{"formula": "Fe7CoAlSn", "sg": "R3m", "case": "compare: mixture", "xc": "LDA against the same mixture relaxed again", "LDA energy relative to the mixture of competing phases [meV/atom]": 8}
{"formula": "CaMn2F6", "sg": "#164", "xc": "r2SCAN+U", "formation energy from the elements [eV/atom]": -3.36}
{"formula": "Mg3Be7H20", "sg": "Pc", "xc": "r2SCANh", "mean reaction energy for full H2 release [eV per molecule]": 0.45, "maximum mass loss as H2 [%]": 12.91}
{"formula": "Ga2C", "sg": "#119", "xc": "r2SCAN meta-GGA", "formation energy from the elements [eV/atom]": 0.51}
{"formula": "Ni3InIO8", "sg": "#166", "case": "start: HSE06", "xc": "spin-polarised G₀W₀@HSE06 (with r2SCAN+U's spin-orbit coupling added)", "SOC-corrected G₀W₀ bandgap (HSE06 starting point) [eV]": 3.38, "energy separation between spin-up and spin-down conduction band minima from one-shot GW on HSE06 with spin-orbit interaction [eV]": 0.00, "E(lowest empty d) − E_CBM (G₀W₀/HSE06 + SOC) [eV]": 2.40}
{"formula": "CuCoB2O5", "sg": "#15", "xc": "r2SCAN+U", "mean atomic volume [Å³/atom]": 10.0}
{"formula": "BaVSe4", "sg": "#167", "xc": "r2SCAN meta-GGA", "mass density [g cm⁻³]": 5.30, "E_hull (compound itself excluded from the hull) [meV/atom]": 6, "cohesive energy (E_coh) [eV/atom]": 4.04}
{"formula": "Tl2NiGeO5", "sg": "P21/m", "xc": "r2SCAN+U", "maximum local magnetic moment [μB]": 1.70, "saturation magnetic polarisation Js [T]": 0.00, "energy change from FM to the most stable non-FM ordering [meV per magnetic atom]": -1}
{"formula": "CrGa4Ge", "sg": "#12", "xc": "r2SCAN meta-GGA", "mass density [g cm⁻³]": 6.09, "E_hull (compound itself excluded from the hull) [meV/atom]": 66, "cohesive energy (E_coh) [eV/atom]": 3.14, "DOS at EF [per eV per atom]": 0.15}
{"formula": "Nd2Zr3N3", "sg": "P21/m", "xc": "r2SCAN meta-GGA", "mass density [g cm⁻³]": 7.17, "E_hull (compound itself excluded from the hull) [meV/atom]": 50, "DOS at EF [per eV per atom]": 0.49}
{"formula": "Sr3Nb2As4", "sg": "#12", "xc": "r2SCAN meta-GGA", "mean atomic volume [Å³/atom]": 26.2}
{"formula": "Cu3SnO5", "sg": "C2/c", "xc": "r2SCAN+U", "mass density [g cm⁻³]": 6.11, "E_hull (compound itself excluded from the hull) [meV/atom]": 129}
{"formula": "CdInSiO4F", "sg": "#19", "case": "spin-paired calculation", "xc": "r2SCAN meta-GGA", "mass density [g cm⁻³]": 5.69, "cohesive energy (E_coh) [eV/atom]": 4.81}
{"formula": "MgHf2Ta2C2", "sg": "#164", "xc": "r2SCAN meta-GGA", "mass density [g cm⁻³]": 11.38, "E_hull (compound itself excluded from the hull) [meV/atom]": 45, "cohesive energy (E_coh) [eV/atom]": 7.11, "DOS at EF [per eV per atom]": 0.30}
{"formula": "ScIn3Se6", "sg": "#11", "xc": "r2SCAN+rVV10", "mass density [g cm⁻³]": 5.43, "E_hull (compound itself excluded from the hull) [meV/atom]": 32, "cohesive energy (E_coh) [eV/atom]": 3.80}
{"formula": "LiGaI4", "sg": "#14", "xc": "r2SCAN+rVV10", "modulus of elasticity in shear [GPa]": 8, "Young modulus [GPa]": 19}
{"formula": "BaInBi", "sg": "P3m1", "case": "(01-11) surface", "xc": "r2SCAN+rVV10", "remark": "may be polar", "surface formation energy [J/m²]": 0.53}
{"formula": "La3Si3Sb", "sg": "P2/m", "xc": "r2SCAN meta-GGA", "mass density [g cm⁻³]": 5.25, "E_hull (compound itself excluded from the hull) [meV/atom]": 90, "cohesive energy (E_coh) [eV/atom]": 4.95, "DOS at EF [per eV per atom]": 0.40}
{"formula": "Hf3Pd4Ge", "sg": "#229", "xc": "r2SCAN meta-GGA", "net magnetic moment μ [Bohr magnetons per atom]": 0.00}
{"formula": "SrZr2As3", "sg": "#164", "xc": "r2SCAN meta-GGA", "formation energy from the elements [eV/atom]": -1.36}
{"formula": "K2Ga2Te3", "sg": "#155", "xc": "r2SCANh", "calculated direct gap Eg^dir [eV]": 1.99, "calculated band-gap energy (incl. SOC) [eV]": 1.86, "mass density [g cm⁻³]": 4.12, "E_hull (compound itself excluded from the hull) [meV/atom]": 13}
{"formula": "HfRuTaO7", "sg": "Cc", "xc": "r2SCAN+rVV10", "mean atomic volume [Å³/atom]": 11.7}
{"formula": "InO", "sg": "#139", "xc": "r2SCAN+U", "mean atomic volume [Å³/atom]": 18.2}
{"formula": "Mo3N4", "sg": "#150", "xc": "r2SCAN meta-GGA", "remark": "the magnetic order is undecided", "maximum local magnetic moment [μB]": 0.41, "saturation magnetic polarisation Js [T]": 0.06, "magnitude of the spin polarisation of the Fermi-level density of states [%]": 42}